Calculated properties

Q: What does HSE06 give for a substitutional Y impurity at the vanadium site (12-fold site) in V$_5$Se$_4$ [I4/m] (sublattice concentration 1/15)?
A: The D(E) averaged from about 0.4 eV below to about 0.4 eV above E$_F$ is 0.436 states/eV per atom.

Task: estimate the optB88-vdW result for a substitutional S impurity at the Se site (site 4 of 8) in Mo$_2$TiWSe$_8$ [Cm] (sublattice concentration 1/16).
Answer: D(E) averaged from about 0.4 eV below to about 0.4 eV above E$_F$ 0.359 states/eV per atom

Task: estimate the r2SCAN+SOC result for a substitutional Al impurity at the Ge site in Zn$_2$Rh$_4$TiGe [P4/mmm] (sublattice concentration 1/4).
Answer: D(E) averaged from about 0.4 eV below to about 0.4 eV above E$_F$ 0.262 states/eV per atom

Q: What does r2SCAN give for Ni$_4$PdMn [F-43m]?
A: The D(E) averaged from about 0.4 eV below to about 0.4 eV above E$_F$ is 1.093 states/eV per atom, the spin polarization near the Fermi level is -66.06 % and the maximum atom-resolved spin moment is 4.070 μB.